First-principles data

Within r²SCAN, hexagonal MnLuO3 (No. 185) is found to have an average manganese spin moment with its induced spin polarisation included of 3.85 μB.

Within r2SCAN+U, MnMgB2O5 (No. 2) is found to have an average manganese spin moment with its induced spin polarisation included of 5 μB.

Within r²SCAN, PdAgCaF6 (No. 15) (remark: Some of its fitted couplings may be false, so none of these values can be relied on) is found to have an average palladium spin moment with its induced spin polarisation included of 1 μB.

Within r²SCAN, FeZnMg6O8 (No. 65) is found to have an average iron spin moment with its induced spin polarisation included of 3.9 μB.